Calculations on a two-dimensional crystal of SiGeC$_{2}$ with HSE06 (remark: doubtful: it includes the strain energy of another functional's geometry) yield an E$_{mix}$ (reference: SiC and GeC sheets of the same type) of 6.223 meV per atom. With PBE, we obtain for a two-dimensional crystal of Si$_{3}$GeC$_{4}$ (remark: doubtful: the cell and its end members may not have kept one structure) an E$_{mix}$ (reference: SiC and GeC sheets of the same type) of 4.486 meV per atom.